Simulation summary

At the DFT (PBE) level, tetragonal NbMoN2 [P4/mmm] shows a theoretical bandgap of 0.00 eV.